Computed values

- Pt7Ni4 (P-1), +2% biaxial strain in the (010) plane: DFT-r2SCAN net spin moment 0.56 Bohr magnetons per atom